First-principles data

1. LaO$_2$ in No. 225: PBEsol+D3(BJ) (remark: doubtful: it includes the strain energy of another functional's geometry) formation energy from the elements -2.69 eV atom⁻¹
2. HfNi$_4$P$_2$ in No. 136: DFT-PBE formation energy from the elements -0.78 eV atom⁻¹
3. Co2ZnSn4 in R-3m: PET-OMat-S (machine-learned potential) formation energy from the elements -0.07 eV atom⁻¹
4. ordered AlSb$_{0.25}$As$_{0.75}$ in No. 38: DFT-PBEsol formation energy from the elements -0.33 eV atom⁻¹
5. C$_{10}$H$_8$N$_2$Te$_2$ in No. 14: MS0 (remark: doubtful: it includes the strain energy of another functional's geometry) formation energy from the elements 0.06 eV atom⁻¹
6. KYFeCl6 in P312: PET-OMat-S (machine-learned potential) formation energy from the elements -1.90 eV atom⁻¹
7. IrRuNi$_4$Al$_6$ in No. 107: optB88-vdW formation energy from the elements -0.72 eV atom⁻¹
8. Ba$_2$MoWO$_8$ in No. 82: DFT-PBEsol formation energy from the elements -2.67 eV atom⁻¹
9. Ta$_2$AgTe$_4$ in No. 156: r2SCAN+rVV10 formation energy from the elements -0.27 eV atom⁻¹
10. CsNaInBi in No. 160: DFT-HSE06 formation energy from the elements -0.29 eV atom⁻¹
11. Na$_2$ScH$_5$ in No. 123: DFT-PBEsol formation energy from the elements -0.13 eV atom⁻¹
12. In$_3$Al$_5$P$_6$As$_2$ in No. 160: DFT-PBEsol formation energy from the elements -0.38 eV atom⁻¹
13. ScTiP$_2$ in No. 123: DFT-PBEsol formation energy from the elements -1.32 eV atom⁻¹
14. Cd$_5$HgO$_6$ in No. 12: DFT-PBEsol formation energy from the elements -0.94 eV atom⁻¹
15. C$_{56}$H$_{62}$Sn$_2$ in No. 2: r2SCAN+D3(BJ) (remark: doubtful: it includes the strain energy of another functional's geometry) formation energy from the elements -0.05 eV atom⁻¹
16. NaLiCa$_2$Br$_6$ in No. 146: DFT-PBEsol formation energy from the elements -1.97 eV atom⁻¹
17. Ta$_2$N$_2$SO in No. 2: DFT-PBEsol formation energy from the elements -1.46 eV atom⁻¹
18. K2ZnCl4 in C2/m: DFT (LDA) (remark: doubtful: it includes the strain energy of another functional's geometry) formation energy from the elements -1.76 eV atom⁻¹
19. Cr$_2$PdB$_2$ in No. 71: r2SCAN-L (remark: not the ground state; doubtful: it includes the strain energy of another functional's geometry) formation energy from the elements -0.02 eV atom⁻¹
20. ordered Hf$_{0.25}$Zr$_{0.75}$P in No. 187, P$\bar{6}$m2 ordering, 20% unlike pairs: DFT-r2SCAN formation energy from the elements -1.53 eV atom⁻¹
21. MnCo$_5$Tl$_6$ in No. 65: DFT-r2SCAN (remark: doubtful: it relaxed to a cell whose proportions differ from the given one's by over 8%) formation energy from the elements 0.61 eV atom⁻¹
22. Fe$_5$Ni$_6$Sn in No. 12: r2SCAN+rVV10 (remark: doubtful: it includes the strain energy of another functional's geometry) formation energy from the elements -0.06 eV atom⁻¹
23. B$_5$N$_2$PAs$_2$ in No. 160: MACE-MPA-0 (machine-learned potential) formation energy from the elements 0.00 eV atom⁻¹
24. Rb$_5$RhSO$_2$ in No. 123: DFT-r2SCAN formation energy from the elements -1.11 eV atom⁻¹
25. Ge$_2$Cd$_2$STe$_3$ in No. 123: vdW-DF2 formation energy from the elements -0.24 eV atom⁻¹
26. Pd$_4$Ag$_2$AlZn in No. 123: rMS-RPBEl formation energy from the elements -0.50 eV atom⁻¹
27. Hf2TaMoS8 in P3m1: rSCAN (remark: doubtful: it includes the strain energy of another functional's geometry) formation energy from the elements -1.33 eV atom⁻¹
28. YMgAl$_4$ in No. 216: mBEEF formation energy from the elements -0.27 eV atom⁻¹
29. C$_{14}$H$_{18}$Ag$_2$Cl$_4$N$_2$ in No. 12: SCAN+rVV10 (remark: doubtful: it includes the strain energy of another functional's geometry) formation energy from the elements -0.19 eV atom⁻¹
30. Tl$_2$Ga$_2$S$_3$Te in No. 6: DFT-PBEsol formation energy from the elements -0.28 eV atom⁻¹
31. Rb2Hg3Sn2S8 in P-1: DFT-HSE06 (remark: doubtful: it relaxed to a cell whose proportions differ from the given one's by over 8%) formation energy from the elements -0.61 eV atom⁻¹
32. La$_2$Cu$_4$P$_3$ in No. 119: DFT-PBEsol formation energy from the elements -0.72 eV atom⁻¹